Simulation summary

| Formula | Space group | Case | Theory | Remark | Result |
|---|---|---|---|---|---|
| NaSbBr2F2 | No. 2 | gap: HSE06, wavelength: 589, thickness: 500 | DFT (r2SCAN) | - | calculated Kane energy at the minimum direct band gap 0.00 eV |
| Tl2BaSnSe4 | No. 121 | - | DFT (r2SCAN) | without LO-TO splitting | highest optical phonon frequency at Γ 216 cm^-1 |